Calculations on Ni2Al3In (space group Pn-3m) with MS2 (remark: doubtful) yield a mean density of states in a window of roughly ±0.4 eV centred on EF of 0.394 states/eV per atom.
Calculations on YZrCo3Al (space group R3m) with PBEsol yield a mean density of states in a window of roughly ±0.4 eV centred on EF of 1.058 states/eV per atom, a highest Γ-point phonon frequency of the simulation cell of 408.1 cm-1 and an enthalpy of mixing ΔH_mix from the R-3m end members Zr2Co3Al and Y2Co3Al of 30.34 meV per atom.
Calculations on La6AsP3Se2 (space group C2) with HISS+SOC yield a mean density of states in a window of roughly ±0.4 eV centred on EF of 0.264 states/eV per atom.
With LDA, we obtain for titanium monosilicide (space group P21/m) a mean density of states in a window of roughly ±0.4 eV centred on EF of 0.437 states/eV per atom.
Calculations on Ti2TaNbCu8 (space group C2/m) (-1% biaxial strain in the (010) plane) with r2SCAN+SOC yield a mean density of states in a window of roughly ±0.4 eV centred on EF of 0.427 states/eV per atom.
Calculations on La2W4SiGe3C2 (space group I4mm) (-0.8% uniaxial strain along [110]) with rMS-RPBEl yield a mean density of states in a window of roughly ±0.4 eV centred on EF of 0.449 states/eV per atom.
With revTPSS, we obtain for B2 ScRu (space group Pm-3m) a mean density of states in a window of roughly ±0.4 eV centred on EF of 0.932 states/eV per atom.
With r2SCAN+rVV10, we obtain for CuInSiGeO6 (space group R3) a mean density of states in a window of roughly ±0.4 eV centred on EF of 0.584 states/eV per atom.
Calculations on ZrSi (space group Cmcm) with HSE06 yield a mean density of states in a window of roughly ±0.4 eV centred on EF of 0.304 states/eV per atom.
With optB86b-vdW, we obtain for ScRhFeCd (space group I-4m2) a mean density of states in a window of roughly ±0.4 eV centred on EF of 1.165 states/eV per atom, a spin polarization ratio near the Fermi energy of -68.80 % and a maximum site-projected spin moment of 1.944 μB.
Calculations on Ti4ZnCoN2 (space group Amm2) with LDA yield a mean density of states in a window of roughly ±0.4 eV centred on EF of 0.667 states/eV per atom.
With HSE06, we obtain for Ba2SrCa7Cd2 (space group I4mm) a mean density of states in a window of roughly ±0.4 eV centred on EF of 0.856 states/eV per atom.
Calculations on LaAuZn2In (space group F222) with AM05 yield a mean density of states in a window of roughly ±0.4 eV centred on EF of 0.634 states/eV per atom.
Calculations on Zr3Si (space group Pm-3n) with r2SCAN+SOC yield a mean density of states in a window of roughly ±0.4 eV centred on EF of 1.149 states/eV per atom.
Calculations on Ir2Cu2Pd (space group C2/m) with PBEsol yield a mean density of states in a window of roughly ±0.4 eV centred on EF of 0.773 states/eV per atom, a highest Γ-point phonon frequency of the simulation cell of 259.3 cm-1 and an enthalpy of mixing ΔH_mix from the R-3m end members Ir2Pd3 and Ir2Cu3 of -37.76 meV per atom.
With rev-vdW-DF2, we obtain for HfNbSn2S4Se4 (space group P-1) a mean density of states in a window of roughly ±0.4 eV centred on EF of 0.280 states/eV per atom.